First-principles data

Task: estimate the revTPSS result for MgSnAsSb [R3m] (remark: doubtful: it includes the strain energy of another functional's geometry).
Answer: formation enthalpy -0.23 eV atom⁻¹

Q: What does LAK give for TiSi2O6 [P-31m]?
A: The formation enthalpy is -3.00 eV atom⁻¹.

Task: estimate the LDA result for Ga2AlSbTe3 [Cm].
Answer: formation enthalpy -0.28 eV atom⁻¹

Q: What does MS-B86bl give for TiAg2Sb [P4/mmm]?
A: The formation enthalpy is -0.15 eV atom⁻¹.

Q: What does PBEsol give for YIr2Al3 [P6/mmm]?
A: The formation enthalpy is -0.81 eV atom⁻¹.

Q: What does LDA give for MgPb2SnTe4 [P2/m]?
A: The formation enthalpy is -0.44 eV atom⁻¹.

Task: estimate the PBEsol result for Al2Ti4O11 [P-1] (remark: doubtful: it includes the strain energy of another functional's geometry).
Answer: formation enthalpy -2.95 eV atom⁻¹

Task: estimate the LDA result for Ga2Al3As4P [R3m] (remark: doubtful: it includes the strain energy of another functional's geometry).
Answer: formation enthalpy -0.43 eV atom⁻¹

Q: What does SevenNet-0 (machine-learned potential) give for PdPt7Ge2 [Cm]?
A: The formation enthalpy is -0.23 eV atom⁻¹.

Task: estimate the r2SCAN+D4 result for Cs2Ag2ThS4 [C2/m] (remark: doubtful: it includes the strain energy of another functional's geometry).
Answer: formation enthalpy -1.44 eV atom⁻¹

Task: estimate the PET-OMAD-S (machine-learned potential) result for Y3CuZn2Al3 [P-62m].
Answer: formation enthalpy -0.49 eV atom⁻¹

Task: estimate the PBEsol result for BaAl2S4 [Ama2].
Answer: formation enthalpy -1.45 eV atom⁻¹

Q: What does BLYP give for LaAuAl3 [I4mm]?
A: The formation enthalpy is -0.73 eV atom⁻¹.

Q: What does PET-MAD-S 1.6 (machine-learned potential) give for AlGaPBi [Cc]?
A: The formation enthalpy is -0.25 eV atom⁻¹.

Q: What does PBEsol give for Ti2VC2Si [P63mc]?
A: The formation enthalpy is -0.83 eV atom⁻¹.

Q: What does r2SCAN+rVV10 give for PbZnSe2 [R3m]?
A: The formation enthalpy is -0.63 eV atom⁻¹.

Task: estimate the r²SCAN result for RbYIn2Cl6 [R3].
Answer: formation enthalpy -1.90 eV atom⁻¹

Task: estimate the BEEF-vdW result for TaTiN2 [P31m].
Answer: formation enthalpy -1.24 eV atom⁻¹

Q: What does optB88-vdW give for Ca4GeAs [P4/mmm]?
A: The formation enthalpy is -0.88 eV atom⁻¹.

Q: What does PBEsol give for Cs2TaSI5 [I4mm]?
A: The formation enthalpy is -1.20 eV atom⁻¹.

Q: What does PBEsol give for Sc3GaO [Pm-3m]?
A: The formation enthalpy is -1.62 eV atom⁻¹.

Task: estimate the r²SCAN result for Li3Ti3Ir3Sn2Si [Imm2].
Answer: formation enthalpy -0.81 eV atom⁻¹

Task: estimate the SevenNet-0 (machine-learned potential) result for Fe2Co3Ni [P4mm].
Answer: formation enthalpy 0.03 eV atom⁻¹

Q: What does PBEsol give for Ti2Ag3 [C2/m]?
A: The formation enthalpy is 0.07 eV atom⁻¹.